Crystal; Symmetry; Case; Functional; Outward displacement from the ideal bulk position [Å]; in-plane displacement from the bulk position [Å]; QTAIM atomic charge [e]; Nearest-neighbor Cu-Cu distance [Å]
CuAl2 (101); I4/mcm, tetragonal; C16 structure, 18.7 Å slab, relaxed in the 1×1 cell, cut between atomic planes 1.20 Å apart, with Al outermost on both sides, for the Cu atom 2.15 Å below the outermost atom; r²SCAN; -0.07; 0.03; -2.20; 2.409